Relaxed structures from a DFT study of interstitial H in amorphous SnO2

They can include metastable forms and reference structures, such as a clean host or a free molecule. Learned potentials proposed many of the starting structures, and made any amorphous part.

A periodic cell (1 H, 104 O and 52 Sn atoms, charge +1), relaxed in r2SCAN:
157
Lattice="12.6216 0 0 0 12.6216 0 0 0 12.6216" pbc="T T T"
O 3.455 2.038 0.097
O 11.264 3.703 0.128
Sn 11.757 5.714 0.498
O 12.459 7.634 0.465
O 8.744 11.691 0.498
O 1.05 5.001 0.832
O 9.559 8.468 0.818
O 7.333 7.231 0.871
Sn 12.101 2.176 1.092
Sn 5.419 6.53 1.084
O 3.026 11.577 1.13
O 11.204 10.616 1.168
O 5.428 2.636 1.271
O 7.733 1.221 1.415
Sn 4.843 10.532 1.421
O 10.86 0.793 1.503
O 4.606 8.388 1.622
Sn 0.174 9.438 1.553
O 6.813 10.207 1.671
O 1.301 2.198 1.791
Sn 3.992 1.381 1.931
O 9.079 3.816 1.854
O 5.482 12.442 1.895
Sn 7.196 3.173 1.966
O 6.242 5.083 2.221
Sn 8.031 8.61 2.176
Sn 7.581 11.994 2.345
O 2.036 9.364 2.372
O 0.489 11.413 2.401
O 11.24 5.842 2.465
O 3.931 6.119 2.546
Sn 11.166 12.024 2.837
O 9.178 10.076 2.911
O 3.481 3.251 3.008
Sn 1.474 3.687 3.043
O 11.885 8.394 2.999
O 11.845 3.266 3.078
Sn 3.24 7.945 3.103
Sn 2.3 11.364 3.222
O 3.004 0.582 3.427
O 4.214 10.369 3.426
Sn 10.07 4.538 3.476
O 1.397 5.545 3.494
O 9.203 12.542 3.527
O 9.138 7.486 3.631
O 6.612 8.203 3.59
Sn 4.874 4.583 3.66
O 6.439 3.137 3.921
Sn 12.525 6.704 4
Sn 10.368 9.068 4.201
O 11.925 0.593 4.437
O 1.618 7.823 4.421
O 6.918 11.271 4.351
O 11.482 10.731 4.452
O 8.381 5.001 4.554
O 9.741 2.914 4.704
Sn 5.658 9.642 4.766
Sn 7.649 6.878 4.883
O 4.128 8.175 4.885
Sn 11.696 2.464 5.013
O 5.945 5.829 5.026
O 1.052 3.152 5.065
O 11.317 5.308 5.088
O 1.627 11.575 5.198
O 3.687 4.818 5.336
Sn 8.533 12.125 5.4
O 11.57 7.875 5.469
Sn 7.753 3.217 5.619
O 9.189 9.978 5.611
O 7.616 1.272 5.718
O 4.561 0.038 5.81
Sn 12.2 11.795 6.025
O 6.889 8.399 6.112
Sn 2.525 7.608 6.201
Sn 2.684 0.278 6.395
O 8.969 7.063 6.449
Sn 2.184 4.102 6.539
O 10.245 12.456 6.525
O 1.416 5.992 6.6
O 5.183 10.097 6.727
O 0.672 0.772 6.779
Sn 5.063 5.459 6.782
Sn 10.875 6.503 6.771
O 6.03 3.629 6.886
O 3.121 2.218 6.999
O 11.291 2.675 6.976
O 2.045 9.179 7.13
O 7.665 11.744 7.248
Sn 8.875 9.01 7.269
Sn 5.664 12.026 7.281
O 8.543 4.351 7.426
O 4.168 7.218 7.353
Sn 5.737 8.403 7.846
O 12.436 10.757 7.816
O 3.701 4.57 7.994
O 6.469 6.347 7.981
O 2.896 11.816 8.05
O 1.068 3.681 8.149
O 10.534 8.115 8.069
Sn 0.029 1.941 8.278
Sn 4.681 2.849 8.334
O 11.255 5.28 8.264
Sn 9.328 12.559 8.447
O 5.528 1.065 8.493
O 8.845 1.831 8.452
Sn 10.01 3.422 8.497
O 9.695 10.532 8.467
O 7.48 9.143 8.629
Sn 1.686 10.32 8.637
O 11.257 0.532 9.05
Sn 7.425 5.002 9.118
O 5.523 11.297 9.18
Sn 11.166 9.563 9.357
Sn 0.246 4.839 9.63
O 0.312 8.722 9.553
O 1.148 1.131 9.667
O 11.645 3.152 9.694
O 5.881 3.956 9.792
O 5.423 8.757 9.783
O 9.034 4.293 10.101
O 1.781 6.156 10.129
O 3.99 2.307 10.228
O 2.703 9.392 10.237
Sn 6.979 10.386 10.245
O 8.285 12.078 10.168
Sn 5.108 0.283 10.379
O 1.049 11.275 10.379
O 7.541 6.547 10.535
Sn 12.253 12.612 10.666
H 6.605 6.741 10.935
O 10.973 11.096 10.902
O 1.531 3.681 10.998
O 10.394 8.579 11.004
O 12.115 6.042 11.102
Sn 4.091 8.259 11.138
O 3.278 12.55 11.061
Sn 2.216 1.79 11.21
O 6.342 1.608 11.265
Sn 0.767 7.803 11.256
O 8.006 9.361 11.56
O 9.387 1.865 11.694
O 5.386 6.94 11.75
O 6.252 11.735 11.672
Sn 2.491 10.877 11.827
Sn 5.337 3.235 11.853
Sn 8.777 7.429 11.887
Sn 7.941 0.544 11.996
Sn 2.362 5.237 11.976
O 0.402 1.059 12.161
Sn 9.237 3.788 12.152
O 2.6 7.309 12.204
O 4.313 9.976 12.151
O 1.031 9.648 12.37
Sn 9.856 10.186 12.371
O 7.232 3.894 12.534
O 4.221 4.784 12.479
O 9.748 5.763 12.456

A periodic cell (1 H, 104 O and 52 Sn atoms, charge +1), relaxed in HSE06:
157
Lattice="12.6216 0 0 0 12.6216 0 0 0 12.6216" pbc="T T T"
O 3.449 1.992 0.09
O 11.235 3.714 0.147
O 12.42 7.66 0.442
Sn 11.745 5.73 0.475
O 8.739 11.699 0.49
O 1.03 5.079 0.729
O 9.539 8.495 0.812
O 7.335 7.267 0.905
Sn 12.093 2.193 1.081
Sn 5.431 6.59 1.127
O 3.025 11.531 1.13
O 11.215 10.619 1.164
O 5.418 2.646 1.254
O 7.71 1.223 1.413
Sn 4.841 10.535 1.44
O 10.895 0.801 1.541
Sn 0.181 9.444 1.554
O 4.589 8.415 1.659
O 6.818 10.227 1.697
O 1.285 2.275 1.757
Sn 4.005 1.384 1.913
Sn 7.183 3.182 1.945
O 9.055 3.827 1.865
O 5.476 12.447 1.886
O 6.209 5.083 2.193
Sn 8.046 8.638 2.2
Sn 7.571 12.015 2.344
O 11.223 5.833 2.446
O 2.016 9.364 2.436
O 0.487 11.402 2.424
O 3.944 6.146 2.567
Sn 11.172 12.015 2.849
O 9.219 10.071 2.92
O 3.487 3.248 3.016
O 11.9 8.392 3.001
O 11.839 3.257 3.114
Sn 1.482 3.637 3.12
Sn 3.227 7.948 3.126
Sn 2.303 11.37 3.224
O 2.985 0.592 3.369
O 1.348 5.51 3.417
O 4.226 10.408 3.439
Sn 10.069 4.534 3.471
O 9.199 12.523 3.522
O 9.13 7.509 3.649
O 6.621 8.223 3.601
Sn 4.872 4.587 3.653
O 6.448 3.165 3.898
Sn 12.516 6.686 3.974
Sn 10.387 9.068 4.212
O 1.628 7.745 4.434
O 6.927 11.273 4.353
O 11.909 0.59 4.463
O 11.486 10.736 4.469
O 8.387 5.014 4.561
O 9.74 2.94 4.72
Sn 5.659 9.651 4.766
Sn 7.651 6.886 4.888
O 4.108 8.219 4.888
Sn 11.677 2.457 5.022
O 5.948 5.834 5.016
O 1.049 3.142 5.099
O 11.31 5.328 5.073
O 1.639 11.603 5.199
O 3.706 4.779 5.339
Sn 8.535 12.134 5.397
O 11.575 7.864 5.456
Sn 7.749 3.226 5.599
O 9.195 9.97 5.616
O 7.643 1.289 5.683
O 4.547 0.032 5.854
Sn 12.204 11.797 6.037
O 6.888 8.386 6.112
Sn 2.531 7.595 6.214
Sn 2.678 0.263 6.44
O 8.973 7.07 6.452
O 10.242 12.435 6.529
Sn 2.208 4.084 6.568
O 1.47 5.964 6.608
O 5.215 10.093 6.726
O 0.672 0.758 6.805
Sn 5.08 5.441 6.77
Sn 10.869 6.51 6.754
O 6.033 3.616 6.866
O 3.124 2.204 7.024
O 11.293 2.66 6.978
O 2.023 9.12 7.185
O 7.67 11.774 7.24
O 4.199 7.206 7.315
Sn 8.889 9.013 7.27
Sn 5.676 12.014 7.29
O 8.528 4.332 7.433
Sn 5.751 8.39 7.838
O 12.443 10.752 7.815
O 3.732 4.553 7.989
O 6.472 6.327 7.984
O 1.051 3.676 8.144
O 10.545 8.125 8.058
O 2.877 11.781 8.061
O 11.251 5.282 8.23
Sn 0.024 1.938 8.288
Sn 4.701 2.838 8.336
Sn 9.346 12.555 8.446
O 5.514 1.048 8.5
O 8.872 1.817 8.455
Sn 10.003 3.42 8.482
O 9.703 10.53 8.471
O 7.483 9.156 8.611
Sn 1.673 10.305 8.655
O 11.265 0.527 9.067
Sn 7.429 4.998 9.12
O 5.54 11.293 9.182
Sn 11.153 9.553 9.373
Sn 0.218 4.839 9.616
O 0.304 8.751 9.601
O 1.143 1.127 9.671
O 11.63 3.163 9.671
O 5.906 3.929 9.772
O 5.433 8.728 9.767
O 9.032 4.29 10.091
O 1.74 6.135 10.097
O 3.996 2.302 10.226
O 2.737 9.424 10.233
Sn 7.004 10.4 10.231
O 8.303 12.079 10.162
Sn 5.107 0.274 10.381
O 1.059 11.273 10.403
O 7.532 6.533 10.562
Sn 12.267 12.6 10.668
O 10.986 11.088 10.911
O 1.522 3.662 10.967
H 6.609 6.722 10.957
O 10.354 8.591 11
O 12.086 6.058 11.073
Sn 4.109 8.276 11.134
O 3.286 12.541 11.056
Sn 2.218 1.789 11.201
O 6.327 1.599 11.273
Sn 0.76 7.787 11.266
O 7.997 9.372 11.554
O 6.272 11.743 11.646
O 9.359 1.882 11.715
Sn 5.333 3.23 11.835
O 5.373 6.959 11.804
Sn 2.514 10.865 11.826
Sn 2.355 5.228 11.909
Sn 8.761 7.449 11.9
Sn 7.935 0.548 11.99
O 0.38 1.082 12.145
Sn 9.225 3.802 12.146
O 2.604 7.302 12.124
O 4.337 9.972 12.164
O 4.195 4.757 12.384
O 9.733 5.775 12.442
O 1.081 9.625 12.395
Sn 9.857 10.198 12.375
O 7.229 3.882 12.525

A periodic cell (104 O and 52 Sn atoms), relaxed in r2SCAN:
156
Lattice="12.6216 0 0 0 12.6216 0 0 0 12.6216" pbc="T T T"
O 3.405 1.998 0.131
O 11.243 3.69 0.164
Sn 11.707 5.712 0.532
O 12.437 7.622 0.512
O 8.726 11.671 0.528
O 9.513 8.428 0.802
O 1.008 4.988 0.855
O 7.291 7.216 0.874
Sn 12.077 2.164 1.12
Sn 5.378 6.527 1.09
O 11.172 10.593 1.205
O 2.999 11.557 1.151
O 5.401 2.626 1.263
O 7.701 1.205 1.446
O 10.84 0.781 1.537
Sn 4.814 10.517 1.451
Sn 0.149 9.428 1.581
O 4.569 8.389 1.667
O 6.786 10.188 1.687
O 1.267 2.179 1.839
Sn 3.974 1.372 1.945
O 9.046 3.792 1.898
O 5.456 12.427 1.919
Sn 7.159 3.163 1.988
O 6.2 5.076 2.232
Sn 8.008 8.58 2.175
O 2.005 9.358 2.408
O 0.465 11.408 2.429
Sn 7.561 11.97 2.364
O 11.205 5.833 2.504
O 3.89 6.109 2.565
O 9.145 10.047 2.926
Sn 11.144 12.011 2.866
O 3.455 3.245 3.028
O 11.853 8.389 3.03
O 11.814 3.262 3.113
Sn 1.448 3.683 3.068
Sn 3.203 7.929 3.13
Sn 2.279 11.362 3.247
O 2.986 0.577 3.446
Sn 10.033 4.529 3.512
O 1.361 5.541 3.516
O 4.187 10.374 3.461
O 6.589 8.194 3.601
O 9.184 12.516 3.55
Sn 4.844 4.582 3.679
O 9.11 7.468 3.655
O 6.406 3.139 3.939
Sn 12.488 6.696 4.031
Sn 10.331 9.058 4.229
O 6.896 11.259 4.369
O 11.896 0.588 4.467
O 1.581 7.813 4.45
O 11.454 10.719 4.482
O 8.349 4.999 4.597
O 9.712 2.91 4.743
Sn 5.633 9.629 4.789
Sn 7.615 6.878 4.909
O 4.093 8.169 4.907
Sn 11.669 2.461 5.044
O 5.907 5.832 5.036
O 1.028 3.148 5.093
O 11.285 5.3 5.126
O 1.601 11.583 5.222
O 3.649 4.821 5.356
Sn 8.501 12.124 5.424
O 11.534 7.864 5.496
O 9.157 9.966 5.643
O 7.583 1.273 5.698
Sn 7.718 3.219 5.659
O 4.535 0.042 5.841
O 6.845 8.389 6.12
Sn 12.174 11.791 6.054
Sn 2.49 7.604 6.229
Sn 2.657 0.286 6.424
O 8.94 7.068 6.48
O 10.218 12.442 6.547
Sn 2.161 4.095 6.572
O 1.385 5.984 6.627
O 5.146 10.089 6.747
O 0.642 0.776 6.804
Sn 5.034 5.459 6.798
Sn 10.841 6.496 6.808
O 5.978 3.614 6.862
O 3.1 2.219 7.034
O 11.256 2.679 7.003
O 1.989 9.185 7.134
Sn 8.865 9.001 7.313
O 7.632 11.766 7.265
Sn 5.626 12.011 7.315
O 4.122 7.218 7.379
O 8.498 4.37 7.484
O 12.418 10.768 7.85
Sn 5.713 8.386 7.873
O 3.682 4.568 8.021
O 6.424 6.356 7.967
O 10.539 8.128 8.087
O 2.872 11.81 8.068
O 1.033 3.68 8.174
Sn 12.612 1.944 8.302
O 11.217 5.277 8.302
O 8.807 1.808 8.425
Sn 4.693 2.866 8.364
O 5.503 1.068 8.518
Sn 9.949 3.409 8.533
O 9.682 10.528 8.497
Sn 9.298 12.545 8.474
O 7.417 9.24 8.588
Sn 1.671 10.311 8.665
O 11.228 0.536 9.071
Sn 7.447 5.141 9.223
O 5.482 11.308 9.216
Sn 11.16 9.572 9.394
O 0.311 8.722 9.568
O 1.122 1.134 9.687
O 11.605 3.145 9.716
Sn 0.2 4.833 9.657
O 5.894 3.998 9.812
O 5.4 8.775 9.804
O 1.732 6.143 10.141
O 8.983 4.184 10.164
O 7.924 6.775 10.189
O 8.24 12.079 10.184
O 3.984 2.325 10.262
O 2.707 9.398 10.257
Sn 6.932 10.372 10.273
Sn 5.091 0.294 10.412
O 1.023 11.272 10.403
Sn 12.23 12.619 10.688
O 10.934 11.134 10.929
O 1.493 3.671 11.019
O 12.075 6.037 11.137
O 10.459 8.609 11.054
O 3.254 12.544 11.067
Sn 2.195 1.788 11.231
Sn 4.086 8.231 11.166
O 6.336 1.615 11.284
Sn 0.709 7.799 11.286
O 8.019 9.381 11.555
O 6.223 11.736 11.705
O 9.383 1.831 11.757
Sn 5.347 3.268 11.838
O 5.335 6.898 11.781
Sn 8.7 7.394 11.85
Sn 2.477 10.862 11.841
Sn 7.921 0.524 12.024
Sn 2.32 5.235 11.993
O 0.377 1.061 12.185
Sn 9.225 3.764 12.184
O 2.541 7.305 12.213
O 4.296 9.959 12.179
O 1.001 9.646 12.393
Sn 9.842 10.16 12.387
O 4.159 4.738 12.504
O 9.707 5.742 12.512
O 7.219 3.899 12.563

A periodic cell (1 H, 104 O and 52 Sn atoms, charge -1), relaxed in r2SCAN:
157
Lattice="12.6216 0 0 0 12.6216 0 0 0 12.6216" pbc="T T T"
O 3.629 1.568 0.04
O 11.369 3.749 0.136
Sn 11.836 5.766 0.5
O 12.302 7.769 0.527
O 8.534 11.629 0.505
O 9.496 8.478 0.645
O 7.188 7.379 0.832
O 1.177 5.18 0.861
Sn 12.224 2.214 1.075
Sn 5.374 6.591 1.159
O 11.1 10.642 1.276
O 3.067 11.563 1.258
O 7.791 1.233 1.405
O 5.434 2.583 1.376
O 10.895 0.925 1.545
Sn 4.838 10.44 1.514
O 1.472 2.371 1.646
Sn 0.114 9.498 1.614
O 6.785 10.155 1.725
O 9.132 3.813 1.803
O 4.582 8.35 1.886
Sn 3.981 1.345 2.002
Sn 7.245 3.147 1.958
O 5.482 12.399 1.966
Sn 8.074 8.6 2.145
O 6.263 5.075 2.173
Sn 7.525 11.995 2.334
O 2.002 9.273 2.365
O 0.5 11.422 2.437
O 11.337 5.893 2.482
O 3.935 6.023 2.595
Sn 11.137 12.092 2.814
Sn 1.575 3.916 2.885
O 9.143 10.044 2.947
O 3.513 3.252 3.046
O 12.028 3.356 2.997
O 11.895 8.449 3.095
Sn 3.082 7.772 3.188
Sn 2.312 11.313 3.274
Sn 10.139 4.573 3.397
O 2.96 0.569 3.501
O 1.501 5.79 3.47
O 4.202 10.401 3.52
O 9.176 12.521 3.493
O 9.187 7.473 3.603
O 6.676 8.17 3.613
Sn 4.965 4.53 3.681
O 6.547 3.126 3.922
Sn 12.526 6.775 4.103
Sn 10.338 9.084 4.25
O 11.963 0.67 4.385
O 8.45 5.019 4.41
O 11.398 10.797 4.412
O 6.918 11.224 4.371
O 9.873 2.905 4.534
O 1.541 7.977 4.636
Sn 5.656 9.562 4.768
Sn 7.696 6.861 4.869
O 4.108 8.088 4.888
Sn 11.828 2.577 4.968
O 1.152 3.284 4.979
O 11.382 5.29 5.092
O 6.051 5.75 5.053
O 1.638 11.524 5.204
O 3.812 4.745 5.371
Sn 8.537 12.084 5.384
O 11.478 7.85 5.534
Sn 7.95 3.204 5.595
O 7.727 1.266 5.669
O 9.163 9.947 5.681
O 4.611 0.011 5.799
Sn 12.187 11.871 5.923
O 6.836 8.318 6.152
Sn 2.715 0.301 6.29
Sn 2.595 7.576 6.308
O 8.93 7.088 6.471
O 10.233 12.425 6.51
Sn 2.282 4.059 6.556
O 1.511 5.943 6.606
O 0.7 0.78 6.73
O 5.188 10.059 6.705
Sn 5.237 5.317 6.828
Sn 10.771 6.414 6.794
O 3.2 2.179 6.934
O 11.321 2.662 6.917
O 6.177 3.513 6.944
O 8.902 4.349 7.024
O 4.281 7.035 7.322
O 7.665 11.731 7.253
Sn 5.652 11.962 7.298
Sn 8.841 9.013 7.368
O 12.568 10.503 7.371
O 2.677 9.088 7.467
Sn 5.656 8.373 7.873
O 3.819 4.454 8.008
O 2.861 11.921 8.005
O 1.113 3.575 8.124
O 6.565 6.249 8.117
O 10.519 8.133 8.082
Sn 12.613 1.896 8.256
Sn 4.755 2.726 8.345
O 11.316 5.289 8.295
O 5.583 0.953 8.548
O 8.813 1.874 8.463
Sn 9.968 3.485 8.455
Sn 9.262 12.59 8.456
Sn 1.744 10.377 8.565
O 9.732 10.572 8.561
O 7.373 9.155 8.656
O 11.212 0.507 8.954
Sn 11.466 9.696 9.007
O 5.398 11.171 9.149
O 0.479 8.526 9.265
Sn 0.334 4.766 9.634
O 1.023 1.092 9.742
O 11.608 3.153 9.651
Sn 7.166 5.159 9.66
O 5.306 8.547 9.848
O 5.814 3.753 9.926
O 2.057 5.759 9.901
O 0.269 11.037 9.905
O 8.957 4.362 10.063
O 8.029 12.162 10.128
O 3.927 2.07 10.179
H 9.437 7.227 10.265
O 2.691 9.776 10.275
Sn 6.886 10.387 10.292
Sn 4.956 0.147 10.424
Sn 12.092 0.053 10.703
O 2.987 12.403 10.928
Sn 3.785 8.232 11.038
O 11.07 9.161 10.973
O 12.248 6.097 11.098
O 1.384 3.599 11.184
O 7.007 6.328 11.165
Sn 0.255 8.128 11.227
Sn 2.176 1.771 11.279
O 8.212 9.419 11.337
O 10.418 11.921 11.326
O 6.309 1.367 11.372
O 9.499 1.972 11.641
O 5.875 11.439 11.688
Sn 2.425 5.345 11.849
Sn 8.617 7.343 11.772
O 2.081 7.505 11.84
Sn 5.328 3.025 11.933
Sn 8.138 0.603 11.976
O 4.414 6.641 12.047
Sn 2.505 10.867 12.035
O 0.452 0.941 12.24
Sn 9.3 3.85 12.205
Sn 9.88 10.271 12.322
O 4.088 9.689 12.39
O 0.794 9.983 12.369
O 7.266 3.711 12.528
O 3.94 4.268 12.5
O 9.784 5.775 12.563

A periodic cell (1 H, 104 O and 52 Sn atoms, charge -1), relaxed in HSE06:
157
Lattice="12.6216 0 0 0 12.6216 0 0 0 12.6216" pbc="T T T"
O 3.592 1.61 0.043
O 11.339 3.748 0.158
Sn 11.829 5.778 0.465
O 12.308 7.788 0.507
O 8.543 11.658 0.503
O 9.486 8.502 0.646
O 1.134 5.26 0.734
O 7.211 7.382 0.874
Sn 12.216 2.227 1.067
Sn 5.387 6.632 1.19
O 3.092 11.553 1.249
O 5.416 2.608 1.34
O 11.123 10.638 1.277
O 7.766 1.252 1.41
Sn 4.863 10.47 1.523
O 10.933 0.92 1.578
Sn 0.137 9.499 1.61
O 1.435 2.399 1.671
O 6.81 10.181 1.75
O 9.097 3.827 1.807
Sn 7.215 3.171 1.944
O 4.627 8.401 1.893
Sn 4.006 1.35 1.97
O 5.501 12.414 1.964
O 6.212 5.075 2.165
Sn 8.091 8.615 2.17
Sn 7.541 12.02 2.327
O 2.015 9.308 2.395
O 0.511 11.415 2.45
O 11.31 5.866 2.451
O 3.951 6.099 2.649
Sn 11.155 12.072 2.819
O 9.19 10.03 2.956
O 3.532 3.24 3.073
O 11.995 3.312 3.066
Sn 1.557 3.741 3.089
O 11.926 8.428 3.08
Sn 3.158 7.869 3.199
Sn 2.328 11.347 3.267
O 2.97 0.591 3.434
Sn 10.124 4.565 3.398
O 1.425 5.625 3.444
O 4.215 10.416 3.521
O 9.184 12.493 3.488
O 9.191 7.486 3.624
O 6.699 8.19 3.643
Sn 4.943 4.559 3.694
O 6.531 3.155 3.905
Sn 12.531 6.716 4.033
Sn 10.374 9.069 4.25
O 11.938 0.648 4.414
O 8.438 5.027 4.396
O 11.422 10.783 4.415
O 6.931 11.223 4.382
O 9.828 2.911 4.539
O 1.602 7.835 4.572
Sn 5.682 9.581 4.782
Sn 7.709 6.857 4.884
O 4.13 8.147 4.912
Sn 11.756 2.536 4.991
O 1.126 3.189 5.072
O 11.358 5.302 5.074
O 6.047 5.758 5.068
O 1.649 11.575 5.193
O 3.804 4.724 5.393
Sn 8.546 12.08 5.381
O 11.543 7.838 5.497
O 7.721 1.254 5.622
Sn 7.914 3.188 5.571
O 9.193 9.935 5.682
Sn 12.189 11.854 5.934
O 4.568 12.611 5.856
O 6.874 8.31 6.171
Sn 2.61 7.539 6.291
Sn 2.69 0.273 6.388
O 8.968 7.08 6.466
O 10.232 12.411 6.51
Sn 2.287 4.042 6.61
O 1.537 5.919 6.622
O 5.234 10.049 6.719
O 0.678 0.746 6.779
Sn 5.236 5.304 6.835
Sn 10.82 6.454 6.767
O 11.288 2.64 6.924
O 6.134 3.491 6.922
O 3.184 2.16 6.986
O 8.828 4.295 7.008
O 7.676 11.748 7.247
O 4.301 7.04 7.302
Sn 5.676 11.956 7.3
Sn 8.853 9.005 7.359
O 2.6 9.089 7.379
O 12.554 10.506 7.384
Sn 5.689 8.354 7.871
O 3.825 4.444 8.019
O 1.063 3.564 8.117
O 6.555 6.226 8.13
O 10.546 8.158 8.055
O 2.826 11.87 8.059
O 11.286 5.289 8.249
Sn 12.579 1.89 8.27
Sn 4.761 2.719 8.348
Sn 9.921 3.486 8.43
O 5.567 0.943 8.546
O 8.819 1.852 8.461
Sn 9.278 12.586 8.452
Sn 1.728 10.314 8.582
O 9.731 10.574 8.56
O 7.396 9.153 8.655
O 11.207 0.501 8.98
Sn 11.46 9.713 9.018
O 5.436 11.176 9.146
O 0.483 8.556 9.268
O 11.558 3.168 9.62
Sn 0.268 4.765 9.612
O 1.011 1.094 9.744
Sn 7.156 5.171 9.687
O 5.301 8.536 9.819
O 5.828 3.747 9.914
O 1.98 5.732 9.852
O 0.271 11.033 9.908
O 8.934 4.363 10.049
O 8.061 12.177 10.132
O 3.933 2.062 10.174
H 9.456 7.263 10.293
O 2.724 9.777 10.277
Sn 6.934 10.417 10.273
Sn 4.96 0.143 10.412
Sn 12.111 0.04 10.71
O 12.192 6.13 11.05
O 11.089 9.178 10.974
O 3.012 12.414 10.954
O 1.346 3.579 11.146
Sn 3.83 8.248 11.058
O 7.025 6.36 11.166
Sn 0.264 8.128 11.219
Sn 2.172 1.782 11.259
O 8.227 9.443 11.34
O 6.288 1.371 11.377
O 10.453 11.919 11.352
O 9.455 1.986 11.664
O 2.107 7.496 11.743
O 5.911 11.455 11.658
Sn 2.364 5.333 11.786
Sn 8.625 7.362 11.787
Sn 5.311 3.036 11.903
Sn 8.108 0.616 11.979
Sn 2.537 10.864 12.03
O 4.449 6.697 12.101
O 0.443 0.971 12.229
Sn 9.279 3.857 12.218
O 3.922 4.298 12.35
Sn 9.892 10.284 12.329
O 4.129 9.713 12.392
O 0.843 9.972 12.379
O 7.248 3.728 12.519
O 9.778 5.773 12.547

A periodic cell (1 H, 104 O and 52 Sn atoms, charge +1), relaxed in r2SCAN:
157
Lattice="12.6216 0 0 0 12.6216 0 0 0 12.6216" pbc="T T T"
O 3.432 2.025 0.079
O 11.278 3.687 0.164
O 8.716 11.627 0.491
Sn 11.777 5.686 0.587
O 12.468 7.612 0.665
O 9.583 8.455 0.733
O 1.096 4.94 0.88
O 7.34 7.365 0.86
Sn 12.139 2.146 1.095
O 5.368 2.713 1.24
O 11.196 10.64 1.198
O 2.969 11.587 1.191
O 7.7 1.22 1.383
O 10.834 0.831 1.542
Sn 4.776 10.558 1.537
Sn 5.553 6.89 1.619
Sn 0.133 9.464 1.671
O 6.782 10.191 1.709
O 9.053 3.817 1.836
O 4.387 8.507 1.849
Sn 3.919 1.437 1.93
O 1.313 2.204 1.852
Sn 7.166 3.184 1.912
O 5.45 12.475 1.892
Sn 8.133 8.676 2.189
O 6.253 5.12 2.253
Sn 7.516 12.018 2.337
O 11.187 5.869 2.525
O 1.954 9.366 2.517
O 0.448 11.447 2.467
O 3.942 6.131 2.674
Sn 1.47 3.854 2.914
O 9.251 10.101 2.945
Sn 11.107 12.047 2.866
O 3.451 3.311 2.967
O 11.853 3.33 3.053
O 11.828 8.412 3.103
Sn 2.978 7.813 3.234
Sn 2.267 11.404 3.277
O 1.393 5.745 3.408
O 6.537 8.011 3.397
O 2.998 0.621 3.468
Sn 10.042 4.51 3.466
O 4.188 10.521 3.543
O 9.133 12.544 3.531
Sn 4.893 4.532 3.687
O 9.109 7.541 3.685
O 6.45 3.107 3.883
Sn 12.447 6.725 4.104
Sn 10.352 9.092 4.312
O 6.899 11.171 4.347
O 11.889 0.629 4.444
O 11.445 10.764 4.497
O 8.386 5.003 4.572
O 1.459 7.893 4.627
O 9.751 2.903 4.687
Sn 5.542 9.598 4.794
Sn 7.617 6.859 4.885
O 4.019 8.157 4.909
Sn 11.739 2.521 4.992
O 1.061 3.267 4.98
O 5.939 5.784 5.034
O 11.283 5.312 5.141
O 1.608 11.577 5.23
O 3.684 4.797 5.332
Sn 8.474 12.095 5.409
Sn 7.76 3.195 5.616
O 11.489 7.881 5.58
O 7.602 1.257 5.683
O 9.128 9.956 5.673
O 4.591 12.582 5.813
O 6.764 8.353 6.006
Sn 12.183 11.845 6.027
Sn 2.466 7.603 6.346
Sn 2.715 0.283 6.362
Sn 2.21 4.055 6.527
O 8.902 7.091 6.505
O 10.206 12.413 6.53
O 1.407 5.942 6.625
O 0.686 0.792 6.741
O 6.037 3.573 6.823
Sn 5.066 5.412 6.79
Sn 10.786 6.475 6.835
O 5.127 10.021 6.784
O 3.18 2.19 6.936
O 11.259 2.654 6.95
O 2.234 9.278 7.181
O 7.628 11.729 7.259
Sn 5.61 11.93 7.335
O 8.553 4.378 7.448
O 4.14 7.151 7.395
Sn 8.897 9.004 7.357
O 12.482 10.772 7.809
O 6.466 6.329 7.95
Sn 5.698 8.332 7.889
O 3.734 4.488 7.985
O 1.05 3.577 8.067
O 2.934 11.903 8.072
O 10.538 8.101 8.162
Sn 12.612 1.891 8.251
Sn 4.75 2.79 8.314
O 11.218 5.265 8.307
O 8.79 1.797 8.406
Sn 9.291 12.536 8.444
O 5.552 0.984 8.519
Sn 9.965 3.368 8.494
O 9.709 10.51 8.517
O 7.386 9.204 8.56
Sn 1.766 10.385 8.685
O 11.233 0.511 9.014
Sn 7.474 5.09 9.198
O 5.469 11.188 9.23
Sn 11.325 9.643 9.277
Sn 0.239 4.774 9.522
O 0.479 8.723 9.473
O 1.113 1.093 9.66
O 11.619 3.115 9.657
O 5.957 3.901 9.753
O 1.87 5.844 9.813
O 5.47 8.56 9.911
O 9.04 4.189 10.134
O 8.206 12.082 10.137
O 3.997 2.249 10.193
O 2.866 9.619 10.245
O 7.786 6.684 10.317
Sn 6.989 10.339 10.269
Sn 5.093 0.207 10.399
O 0.962 11.248 10.424
Sn 12.215 0.035 10.679
O 10.859 11.234 10.861
O 1.329 3.557 11.045
O 10.98 8.68 11.093
O 3.254 12.531 11.086
Sn 2.211 1.776 11.181
O 12.375 5.993 11.233
Sn 4.013 8.26 11.197
O 6.312 1.527 11.305
O 8.332 9.319 11.297
Sn 0.394 8.002 11.359
O 9.42 1.809 11.702
O 6.244 11.637 11.695
Sn 5.328 3.204 11.779
Sn 2.146 5.248 11.76
O 2.35 7.327 11.912
Sn 8.674 7.33 11.902
Sn 2.462 10.887 11.881
Sn 7.956 0.504 11.988
O 4.07 4.738 11.974
H 4.688 5.896 12.033
O 0.417 1.013 12.197
Sn 9.267 3.743 12.15
O 5.079 6.879 12.233
O 4.265 9.918 12.29
Sn 9.952 10.19 12.335
O 7.239 3.86 12.496
O 9.794 5.743 12.454
O 0.979 9.698 12.469
